DFT results

| crystal | space group | case | theory | remark | result |
|---|---|---|---|---|---|
| Sr₅Ir₃O₁₂ | No. 189 | Ru_Ir, 1/6 substitution | DFT (PBEsol) | doubtful: the cells may be in different spin or electronic states, so their differences needn't come from the stated change | ΔE_sub -0.65 eV |
| AgTlSnF₆ | No. 149 | neutral Arᵢ, 27-atom cell, chemical potentials of the pure elements | DFT (PBEsol) | - | formation enthalpy 0.35 eV |
| (100) MgNi₆In₅ surface | No. 12 | film thickness 13.1 Å | DFT (PBEsol) | - | work function 4.61 eV |
| CrAu₆In | No. 123 | Fe_Cr, 1/4 substitution | r2SCAN meta-GGA | not the ground state | cell parameter a 4.179 Å; length of lattice vector c 8.109 Å; average nearest-neighbor distance at the 12-coordinate dopant site 2.875 Å; change in cell volume per atom -0.326 % |
| Sn₃TeSe₃ | No. 11 | neutral Se_Sn (next to 4 Se and 2 Te), 28-atom cell, chemical potentials of the pure elements | r2SCAN meta-GGA | - | formation enthalpy 1.07 eV |
| MgCdTe2 | Pmc21 | (110) surface, 11.9 Å film | HSE06 hybrid DFT | - | mean NN distance 2.758 Å; film thickness measured between the outermost atomic centers 9.829 Å; separation of the closest pair of atoms 2.674 Å |
| SrZn2Al5 | Immm | Ga substituting for Al (7-fold site), 1 in 20 | r2SCAN+D4+SOC | doubtful: it includes the strain energy of another functional's geometry | ΔE_sub -0.11 eV |
| orthorhombic Cu₂ZnSiS₄ | - | Ta_Zn, 1/4 substitution | CAM-B3LYP | - | calculated gap between the highest occupied and lowest unoccupied levels 3.552 eV; total spin magnetic moment of the cell 1 Bohr magnetons; maximum site-projected spin moment 0.568 Bohr magnetons |
| MgSc₃Pt₂ | No. 26 | - | r2SCAN-L | - | electronic DOS in a window of about ±0.4 eV centered on the Fermi energy 0.844 states/eV per atom |
| In₂Ga₃Al₂Sb₇ | No. 44 | neutral Al_Sb (site 5 of 7), 28-atom simulation cell | HSE06 hybrid DFT | doubtful: the moment doesn't fit the electron count, so bands are partly filled on this k-mesh | calculated max. energy gap near EF 0.357 eV; calculated gap between the highest occupied and lowest unoccupied levels 0.000 eV; total spin magnetic moment of the cell 0.750 Bohr magnetons; maximum site-projected spin moment 0.137 Bohr magnetons |
| Ti₃Nb₂Ru₆Al | No. 25 | Ta_Ti (next to 8 Ru), 1/6 substitution | SOGGA | doubtful: the average over energy may be far from the value at the Fermi level itself, and can even change the other way | electronic DOS in a window of about ±0.4 eV centered on the Fermi energy 0.674 states/eV per atom |
| (110) Rh₃Cu₇ surface | No. 12 | film thickness 10.5 Å | BEEF-vdW | - | electronic DOS in a window of about ±0.2 eV centered on the Fermi energy 1.007 states/eV per atom |